DFT results

Compound & Symmetry & System & Method & Remark & Result \\
\hline
YBr3 & R-3 & sheet, 2 layers & PET-MAD-S 1.6+D3(BJ) (machine-learned potential) & - & cleavage energy Ecl 0.2 J m-2 \\
MgCd3Te4 & Pmm2 & Mn substituting for Cd (site 1 of 2), 1 in 12 & HSE06 & - & calculated largest Eg near the Fermi energy 1.938 eV; calculated ε(lowest unoccupied) − ε(highest occupied) 1.938 eV; total magnetic moment per cell 5 μ_B; largest local magnetic moment (spin contribution) 4.487 μ_B \\
tetragonal MnIr₄Ga₃ & I4/mmm & iron at the manganese position (Fe_Mn), sublattice concentration 1/4 & r2SCAN & - & ΔE_sub 0.7 eV \\
rhombohedral PtSSe & R-3m & two-dimensional (2D) nanosheet, 2 layers thick & HSE06+D3 & - & cleavage energy Ecl 0.4 J m-2 \\
orthorhombic CsGdMnSe₃ & Cmcm & neutral vacant selenium site (Va_Se) (next to 2 Mn), 36 atoms per supercell & PBEsol & not the ground state & max. displacement of host atoms 0.184 Å \\
rhombohedral LaNiO₃ & - & vanadium at the nickel position, x_V = 12.5% & r2SCAN & - & spin polarization near the Fermi level 90.85 %; total magnetic moment per cell 9 μ_B; largest local magnetic moment (spin contribution) 1.390 μ_B \\
monoclinic ScVP₂O₈ & C2/m & neutral native vanadium interstitial, 36 atoms per supercell & BLYP & - & total magnetic moment per cell 11 μ_B; largest local magnetic moment (spin contribution) 2.617 μ_B \\
Mg₃Pd & - & (11-20) thin film, ca. 12 Å thick, outermost magnesium exchanged for cadmium & rev-vdW-DF2 & - & density of states within about 0.2 eV of the Fermi energy 0.482 states/eV per atom \\